{"compound": "MoN2Si", "space_group": "P6_3/mmc, No. 194", "method": "PW91", "DOS within ~0.4 eV of E_F [states/eV per atom]": 0.287}
{"compound": "Nb3Au", "space_group": "Pm-3n", "method": "DFT-PBE", "length of lattice vector a [Å]": 5.237, "ρ [g cm⁻³]": 11.00, "mean nearest-neighbour distance [Å]": 2.696, "average distance between Au and its 12 nearest neighbours [Å]": 2.928, "experiment": "a = 5.21 Å (A15)"}